## MoP2Se2 [P63/mmc], anion: P
r2SCAN+D4 results
energy change on hydrolysis to give PH₃: -0.70 eV per H₂O